Calculations on an F atom (bonded to Hf of the surface; accepting an H bond from N; one of 2 alike) of reacted XeF2 (split into Xe (with no bond to the surface) and 2 × F (on Hf)) on aminated m-HfO$_{2}$(001) surface with bridging NH$_{2}$ and bridging OH coverages of 3.8 and 3.8 nm⁻², respectively (coverage 0.95 per nm²) with r2SCAN ΔSCF on r2SCAN+rVV10 geometries (remark: its lab check passed, but had no case like this; the surface is metastable, as it has a lower form; other products may be lower) yield a F 1s binding energy (referenced to the vacuum level of the adsorbate-free surface, calibrated to one measured line) of 687.76 eV.

Calculations on an O atom (bonded to 1 Ga and 3 Zn; 3.09 Å from the defect) at interstitial H (charge +1; as a hydroxyl; nearest metals Ga at 2.3 Å, Ga at 2.4 Å, Ga at 2.6 Å, Ga at 3.3 Å and Ga at 3.3 Å) in amorphous Ga-Zn oxide (Ga:Zn = 2:1) with HSE06 on r2SCAN geometries (remark: such values missed their lab check; a learned potential made the glass) yield a ¹⁷O NMR quadrupolar coupling parameter C_Q of -3.78 MHz.

With r2SCAN molecular dynamics, we obtain for the recoil ejection of F from the surface of clean Ge(100)-p(2×2) buckled-dimer surface after addition of 9.4 F atoms per nm² (kick along the outward normal to the F atom, which has 1 F-Ge bond to the surface and is outermost, 1.28 nm² cell at 0 K, one trajectory after a recoil of 5.41 eV) a height gained by the fluorine atom after 7.73 fs of 0.53 Å, a height gained by the fluorine atom after 17.74 fs of 1.06 Å, a height gained by the fluorine atom after 31.65 fs of 1.58 Å, a height gained by the fluorine atom after 46.77 fs of 2.02 Å and a height gained by the fluorine atom after 69.65 fs of 2.56 Å.

Calculations on gaseous Si(OMe)3(Me-amd) (name: (N,N'-dimethylacetamidinato)trimethoxysilane) with binary-encounter-Bethe (BEB) theory on Hartree-Fock orbitals with an ωB97M-V threshold (remark: not checked against measurements) yield a Maxwellian electron-impact ionization rate coefficient at T$_{e}$ = 2 eV of 5.9e-16 m³/s, a Maxwellian electron-impact ionization rate coefficient at T$_{e}$ = 3 eV of 4.5e-15 m³/s, a Maxwellian electron-impact ionization rate coefficient at T$_{e}$ = 5 eV of 3e-14 m³/s and a Maxwellian electron-impact ionization rate coefficient at T$_{e}$ = 10 eV of 1.7e-13 m³/s.

Calculations on Ge-doped diamond (Fd-3m) with [Ge] = 1.4×10²¹ cm⁻³ (0.781 at.% on C sites) (periodic array of neutral dopants, at the undoped r2SCAN lattice, no spin-orbit coupling) with TASK on r2SCAN geometries (remark: not checked against measurements) yield an rms electron–impurity matrix element times supercell volume at momentum transfer 0.88 Å⁻¹, 0.00 eV from the band edge of 11 eV Å³.

Calculations on an O atom (neighbours Ga at 1.83 Å (which has 4 O), Ga at 1.85 Å (4 O), In at 2.24 Å (5 O); 2.34 Å from the defect) at an O vacancy (charge +2; the missing O was bonded to 2 Ga and 1 Zn; nearest metals Ga at 2.1 Å, Ga at 2.4 Å, Ga at 2.8 Å, Ga at 3.0 Å and Zn at 3.2 Å) in amorphous oxide with a metal composition of In:Ga:Zn = 1:4:1 with LAK with a full core hole on r2SCAN geometries (remark: such values missed their lab check; a learned potential made the glass) yield a defect-induced shift of the same atom's O K-edge onset of 0.32 eV and an O K-edge XAS centroid shift vs. the same atom in the defect-free structure of -0.30 eV.

Calculations on SiGe (F-43m) with O on 1.56% of the Ge sites (3.7×10²⁰ cm⁻³) (ordered alloy, periodic array of neutral dopants, at the undoped r2SCAN lattice, site symmetry mm2, no spin-orbit coupling) with r2SCAN meta-GGA (remark: not checked against measurements) yield a v$_{doped}$/v$_{undoped}$ (conduction band velocity, supercell folding corrected, at the filling level for one electron per dopant) of 0.99, a spectral weight of the unfolded conduction band at the level corresponding to one electron per dopant of 88 %, an O-derived fraction of the conduction band (CB) at the nominal Fermi level for one electron per impurity of 1.1 % and a contribution of the replaced host atom to the conduction band before doping, at the Fermi level for one electron per dopant of 0.8 %.

With r2SCAN+rVV10, we obtain for a short-circuited V(001)/KNbO$_{3}$(001)/V(001) capacitor with a tetragonal P4mm film (17 cation planes thick, ending in KO, bcc V strained to fit the film, started as one domain, polarity named as it started) (remark: not checked against measurements; the electrode is strained by up to 5.8%; the film split into two opposed domains, so its polarization and field are only means) a strain normal to the interface at the film's mid-thickness, taking bulk with the same in-plane lattice as zero of -0.8 %.

Calculations on wurtzite Zn0.67Mg0.33O with Na on 8.33% of the cation sites and compensating vacancies on 4.17% of the O sites (stress-free, one quasi-random Zn28Mg16Na4O46 cell, uniform polarization reversal through the layered hexagonal structure) with r2SCAN+rVV10 (remark: this method missed its lab check; real films switch at far lower fields) yield an E$_{c}$,int from the path's maximum slope, forward direction of 10.1 MV/cm and an intrinsic switching field from the maximum slope of the energy path, backward of 9.9 MV/cm.

With r2SCAN meta-GGA, we obtain for migration of the complex of substitutional S and a vacancy on Ru sites along the Σ3 (112) symmetric tilt grain boundary about [1-10] in CsCl-structured RuAl (remark: not checked against measurements; the defect's lowest form includes an antisite, and might come apart) a segregation energy relative to the same defect in bulk RuAl (negative = favourable) of -0.67 eV.

Calculations on Be-substituted rocksalt MgO (4 Be_Mg per 16-f.u. cell) (one quasi-random cell, (111) film clamped to the lattice of VN, space group P1, pseudocubic axes a ≤ b ≤ c) with DFT (PBEsol) (remark: not checked against measurements; for one orientation of the dopants; the film keeps a shear from its dopants' order) yield an a-axis lattice constant of 4.092 Å, a b-axis length of 4.109 Å and a lattice constant c of 4.189 Å.

With r2SCAN ΔSCF on r2SCAN+rVV10 geometries, we obtain for an F atom (in F4Mo; bonded to Mo; F-Mo 1.91 Å) of reacted MoF6 (split into F4MoO (with O from the slab, on O and Ti) and 2 × F (on Ti)) on clean rutile TiO$_{2}$(110) (coverage 0.87 per nm²) (remark: its lab check passed, but had no case like this; other products may be lower) a F 1s binding energy (referenced to the vacuum level of the adsorbate-free surface, calibrated to one measured line) of 688.96 eV.

Calculations on gaseous WOCl4(SMe2) (name: tetrachloro(dimethyl sulfide)oxotungsten) with binary-encounter-Bethe (BEB) theory on G0W0 levels//ωB97X-D3(BJ) (remark: not checked against measurements) yield a Maxwellian electron-impact ionization rate coefficient at T$_{e}$ = 2 eV of 6e-16 m³/s, a Maxwellian electron-impact ionization rate coefficient at T$_{e}$ = 3 eV of 5.5e-15 m³/s, a Maxwellian electron-impact ionization rate coefficient at T$_{e}$ = 5 eV of 3.9e-14 m³/s and a Maxwellian electron-impact ionization rate coefficient at T$_{e}$ = 10 eV of 2.1e-13 m³/s.

Calculations on the N$_{2}$ adsorbate on Mo(110) precovered with acetylacetonate (acac) at an areal density of 2.3 nm⁻² (1.75 nm² cell, acac: acetylacetonate) with r2SCAN+rVV10//rev-vdW-DF2 (remark: the same calculation in rev-vdW-DF2 missed its lab check on clean surfaces; the layer rearranges into a higher form than its reference, and a lower one may exist; the layer has a lower arrangement that the search missed; the clean surface's cell may differ in width) yield a change in adsorption energy relative to the clean surface (positive = weaker binding) of 0.30 eV.

Calculations on the P6₃mc phase of ZnO with 1.39% of its zinc atoms replaced by vanadium (5.9×10²⁰ cm⁻³) (periodic array of neutral dopants, at the undoped r2SCAN lattice, no spin-orbit coupling) with LAK on r2SCAN geometries (remark: not checked against measurements; one dopant per cell can't show mixed charge states) yield a number of free electrons per dopant atom of 1.

With LAK on r2SCAN geometries, we obtain for a Ga atom (neighbours O at 1.79, 1.83, 1.89 and 1.99 Å; nearest metal Zn at 2.76 Å; 2.69 Å from the defect) at an O vacancy (charge +2; the missing O was bonded to 2 Ga and 1 Zn; nearest metals Ga at 1.8 Å, Zn at 2.5 Å, Ga at 2.6 Å, Ga at 2.7 Å and Ga at 3.4 Å) in amorphous Ga-Zn-O with Ga:Zn = 1:1 (remark: such values missed their lab check; a learned potential made the glass; includes a lasting rearrangement of the glass) a ⁷¹Ga quadrupolar coupling constant C_Q of -17.2 MHz and an asymmetry parameter η of the electric field gradient tensor of 0.45.

With r2SCAN+rVV10 on r2SCAN geometries, we obtain for one impact of a neutral 25 eV F atom on Br/Si(100)-(2×1) (two Br per dimer, one on each atom) (incident along the normal, on a line that passes 0.93 Å from Br 2.1 Å above the top and 0.70 Å from Si at the top, slab at 0 K) (remark: not checked against measurements; a longer run might end differently; one trajectory, not a mean) a lasting ΔE: relaxed slab with F and whatever it lost, at rest, minus pristine slab and free F of -3.33 eV.

With RPBE on rescaled r2SCAN geometries, we obtain for a free-standing (100) slab, 1.06 nm thick, of TiN (Fm-3m, No. 225) (5 atomic layers, with 5.6 O atoms/nm² adsorbed in an ordered layer on the top face, 300 K, current along [001]) (remark: not checked against measurements; partly reconstructed from the ideal cut) a ballistic Landauer conductance per width of 11.6 G₀/nm, an area-specific ballistic conductance G$_{bal}$/A of 0.839 ×10¹⁵ S/m², a ballistic conductance per unit area relative to bulk of 0.764, a conductivity relative to bulk at the same constant relaxation time of 0.643 and a ballistic conductance relative to the clean film along the same crystal direction of 0.723.

With r2SCAN meta-GGA, we obtain for iridium on the tantalum site in Ta$_{4}$N$_{3}$ (I4/mmm, No. 139) (vacancy-ordered rock-salt structure, the lowest of the inequivalent sites) (remark: not checked against measurements; the ideal crystal is unstable in this method) a dissolution energy of Ir with elemental bulk Ir and Ta as reference states of 2.58 eV.

Calculations on an O atom (bonded to 3 In; 3.06 Å from the defect) at interstitial H (charge -1; as a hydroxyl; nearest metals In at 2.7 Å, In at 2.8 Å, In at 2.8 Å, In at 3.0 Å and In at 3.0 Å) in amorphous oxide with a metal composition of In:Ga:Zn = 10:1:1 with LAK on r2SCAN geometries (remark: such values missed their lab check; a learned potential made the glass; metals trap two of the electrons, and in HSE06 such forms are almost never as stable as charge +1; includes a lasting rearrangement of the glass) yield a ¹⁷O NMR quadrupolar coupling parameter C_Q of 4.40 MHz.

With PBEsol on HSE06 geometries, we obtain for bismuth on the tin site in tetragonal rutile SnO$_{2}$ (charge 0, spin 1/2, about D2h symmetry, nucleus: Sn with 6 O at 2.06 to 2.07 Å, 4.75 Å from the atom with the most spin, mean of 4 alike) (remark: the isotropic part lacks core polarization) an isotropic component of the tin-119 hyperfine tensor of -101 MHz and an anisotropic part (A∥ − a)/2 of the ¹¹⁹Sn hyperfine interaction of -0.08 MHz.

Calculations on an O atom (bonded to 3 In and 1 Zn at 2.13 to 2.32 Å) in amorphous In-Zn-O with In:Zn = 2:1 (defect-free, quenched sample 5) with r2SCAN with semicore states (remark: such values missed their lab check; a learned potential made the glass) yield a ¹⁷O NMR quadrupolar coupling parameter C_Q of 4.48 MHz.

With r2SCAN+rVV10, we obtain for the band of the skeletal bend at N bonded to two C and two Rh (mixed with the symmetric Rh-N stretch of N bonded to two C and two Rh; rock of CH3 bonded to N; the higher in wavenumber of 2 such; one mode per cell) at the reacting site before the step NMe2* + H* → HNMe2 (earlier: HNMe2 dissociates at a bond to H) on bare Rh(111) (1.0 nm² cell) (remark: not checked against measurements) a surface-normal component of the infrared intensity per cell of 0.0 km/mol.

With r2SCAN meta-GGA, we obtain for an O atom (bonded to 1 In, 1 Ga and 1 Zn; 3.49 Å from the defect) at interstitial H (charge -1; as a hydroxyl; nearest metals Zn at 2.5 Å, Zn at 2.6 Å, Ga at 2.7 Å, In at 2.9 Å and Zn at 3.0 Å) in amorphous oxide with a metal composition of In:Ga:Zn = 1:1:2 (remark: such values missed their lab check; a learned potential made the glass; metals trap two of the electrons, and in HSE06 such forms are almost never as stable as charge +1; includes a lasting rearrangement of the glass) a ¹⁷O NMR quadrupolar coupling parameter C_Q of 4.79 MHz and an asymmetry parameter η of the electric field gradient tensor of 0.54.